Computed values

Crystal, Symmetry, System, Theory, Remark, Result
TiTa2C3, "Immm, No. 71", in the HfTa2C3 lattice, SevenNet-0 (machine-learned potential), -, wavenumber of the lowest-lying optical phonon at the Brillouin zone centre (negative if imaginary) 68.98 cm⁻¹
NaAuSnSe2, P2/c, -, PBEsol, -, wavenumber of the lowest-lying optical phonon at the Brillouin zone centre (negative if imaginary) 39.35 cm⁻¹
Ti3Mn2Pd, P4/mmm, -, SevenNet-0 (machine-learned potential), -, wavenumber of the lowest-lying optical phonon at the Brillouin zone centre (negative if imaginary) 89.59 cm⁻¹
In3PAs2, "P63mc, No. 186", -, r²SCAN, -, "wavenumber of the lowest-lying optical phonon at the Brillouin zone centre (negative if imaginary) 29.54 cm⁻¹; isotropic average of the lattice thermal conductivity tensor at room temperature 27.52 W/(m K); κL (⊥ c, 300 K) 29.40 W/(m K); c-axis lattice thermal conductivity at room temperature 23.76 W/(m K); average κL at room temperature (isotopically pure) 27.58 W/(m K)"
ordered In0.75Ga0.25As0.75Sb0.25, "Pm, No. 6", uniaxial strain ∥ [001]: -1.5%, PBEsol, "doubtful: differences from other cells or methods may come from unequal k-meshes, smearings or other settings", wavenumber of the lowest-lying optical phonon at the Brillouin zone centre (negative if imaginary) 30.79 cm⁻¹
LiAgHgSiSe3Te, "P1, No. 1", -, r²SCAN, -, wavenumber of the lowest-lying optical phonon at the Brillouin zone centre (negative if imaginary) 21.81 cm⁻¹
InSnF5, "Immm, No. 71", -, PBEsol, -, wavenumber of the lowest-lying optical phonon at the Brillouin zone centre (negative if imaginary) 24.25 cm⁻¹; mean electronic dielectric constant ε∞ 2.841; orientationally averaged refractive index in the long-wavelength limit 1.685
LaSeO3H, "P21/m, No. 11", -, r²SCAN, -, wavenumber of the lowest-lying optical phonon at the Brillouin zone centre (negative if imaginary) 36.11 cm⁻¹
CaSb2S4, "R-3m, No. 166", -, SevenNet-l3i5+D3(BJ) (machine-learned potential), -, wavenumber of the lowest-lying optical phonon at the Brillouin zone centre (negative if imaginary) 34.78 cm⁻¹
CsKGeCl6, F-43m, -, vdW-DF, -, wavenumber of the lowest-lying optical phonon at the Brillouin zone centre (negative if imaginary) 45.52 cm⁻¹
GdFe2, "F-43m, No. 216", -, MACE-MPA-0 (machine-learned potential), -, wavenumber of the lowest-lying optical phonon at the Brillouin zone centre (negative if imaginary) 120.2 cm⁻¹
TiNb2Al9, "Fmmm, No. 69", -, PET-MAD-S 1.6 (machine-learned potential), -, wavenumber of the lowest-lying optical phonon at the Brillouin zone centre (negative if imaginary) 107.0 cm⁻¹